First-principles data

## tetragonal ordered Cd₀.₅Hg₀.₅Se in #115, 3 + 3 superlattice
r2SCANh results
calculated band gap: 0.56 eV